Computed values

## fluorite-type Al2Cu (Fm-3m), (110) surface, 10.1 Å film
PET-OMAD-S (machine-learned potential) results
surface formation energy: 1.42 J/m2

## CuPt-ordered Ga0.5Al0.5As (11-20) surface (R3m, No. 160), 8.0 Å film
GGA-PBE results
remark: doubtful: it includes the strain energy of another functional's geometry
surface formation energy: 0.62 J/m2

## HfSn (001) surface (P213, No. 198), 8.4 Å film
GGA-PBEsol results
surface formation energy: 1.33 J/m2

## GeSiTa (0001) surface (P3212, No. 153), 4.4 Å film
PET-MAD-S 1.6 (machine-learned potential) results
surface formation energy: 2.01 J/m2

## rock-salt HfC (Fm-3m), (110) surface, 9.7 Å film
PET-MAD-S 1.6 (machine-learned potential) results
surface formation energy: 3.74 J/m2
measured: HfC (phase not stated): mean surface energy = 1.825 J/m² (1773 K, multiphase equilibrium)

## ZrTa2C3 (P-3m1), (10-10) surface, 11.1 Å film
PET-MAD-S 1.6 (machine-learned potential) results
surface formation energy: 3.90 J/m2

## CaBrCl (calcium bromide chloride) (P2/m, No. 10), (110)-oriented surface, 7.1 Å film
GGA-PBEsol results
surface formation energy: 0.27 J/m2

## CaCu2Si2 (100) surface (I4/mmm, No. 139), 6.1 Å film
r²SCAN results
remark: doubtful: it includes the strain energy of another functional's geometry
surface formation energy: 1.34 J/m2

## Ag2NaS4Sb (100) surface (I-42m, No. 121), 6.1 Å film
PBE+D3(BJ) results
remark: doubtful: it includes the strain energy of another functional's geometry
surface formation energy: 0.50 J/m2

## AlAs2Ga2P (11-20) surface (P3m1, No. 156), 8.0 Å film
SevenNet-l3i5 (machine-learned potential) results
surface formation energy: 0.64 J/m2

## CrFeAs (P4/nmm), (100) surface, 8.9 Å film
GGA-PBEsol results
remark: doubtful
surface formation energy: 2.14 J/m2

## B1 scandium(III) nitride (001) surface, 11.3 Å film
GGA-PBE results
surface formation energy: 1.18 J/m2

## Ni2GeSi (Pmc21), (010) surface, 16.9 Å film
GGA-PBEsol results
surface formation energy: 2.25 J/m2

## AlGaIn3N2Sb3 (010) surface (Cm, No. 8), 8.0 Å film
PET-MAD-S 1.6 (machine-learned potential) results
surface formation energy: 0.29 J/m2

## KMnP (100) surface (P4/nmm, No. 129), 7.6 Å film
GGA-PBE results
remark: not the ground state
surface formation energy: 0.65 J/m2

## NiPdSi2 (010) surface (Pmc21, No. 26), 5.8 Å film
SevenNet-l3i5 (machine-learned potential) results
surface formation energy: 1.80 J/m2

## Al4Mg (001) surface (C2/m, No. 12), 6.2 Å film
AM05 results
remark: doubtful: it includes the strain energy of another functional's geometry
surface formation energy: 1.25 J/m2

## scheelite zirconium orthogermanate (001) surface, 7.9 Å film
GGA-PBEsol results
surface formation energy: 1.09 J/m2

## CaCdZn (010) surface (Ima2, No. 46), 16.0 Å film
RPBE+D3 results
remark: doubtful: it includes the strain energy of another functional's geometry
surface formation energy: 0.96 J/m2

## alpha-dilanthanum trisulfide (010) surface, 6.1 Å film
PBEsol+D3 results
remark: doubtful: it includes the strain energy of another functional's geometry
surface formation energy: 1.17 J/m2

## ordered Hf0.5Ti0.5O2 (110) surface (I41/amd, No. 141), 9.5 Å film
LDA results
remark: doubtful: it includes the strain energy of another functional's geometry
surface formation energy: 1.27 J/m2

## HfWN2 (P-6m2), (11-20) surface, 4.4 Å film
PET-MAD-S 1.6 (machine-learned potential) results
surface formation energy: 2.69 J/m2

## ErTlSeTe (R3m), (11-20) surface, 4.3 Å film
GGA-PBE results
surface formation energy: 0.29 J/m2

## BiGa2Sb (110) surface (I-42d, No. 122), 6.7 Å film
PET-MAD-S 1.6+D3(BJ) (machine-learned potential) results
surface formation energy: 0.61 J/m2

## AlGa3N6Sc2 (10-10) surface (P31m, No. 157), 14.8 Å film
GGA-PBE results
remark: doubtful: it includes the strain energy of another functional's geometry
surface formation energy: 1.39 J/m2

## alpha-quartz silicon(IV) oxide (0001) surface (P3221, No. 154), 7.3 Å film
r²SCAN results
surface formation energy: 2.59 J/m2
measured: SiO2 (quartz, P3121): mean surface energy = 0.78 J/m² (powder)

## NiPtSi2 (010) surface (Pmc21, No. 26), 11.6 Å film
LDA results
remark: doubtful: it includes the strain energy of another functional's geometry
surface formation energy: 2.60 J/m2

## AlClCuN (11-20) surface (P3m1, No. 156), 6.5 Å film
PBE+D3 results
remark: doubtful: it includes the strain energy of another functional's geometry
surface formation energy: 1.23 J/m2

## ordered Sn0.5Si0.5O2 (100) surface (P-421m, No. 113), 9.1 Å film
GGA-PBEsol results
remark: doubtful: it includes the strain energy of another functional's geometry
surface formation energy: 1.30 J/m2

## Ga2AlP2As (Imm2), (010) surface, 3.9 Å film
PET-OMat-S (machine-learned potential) results
surface formation energy: 0.57 J/m2

## NNbTa (11-20) surface (P3m1, No. 156), 4.7 Å film
GGA-PBEsol results
surface formation energy: 2.90 J/m2

## GeNiSi (110) surface (F-43m, No. 216), 5.9 Å film
GGA-PBE results
surface formation energy: 1.00 J/m2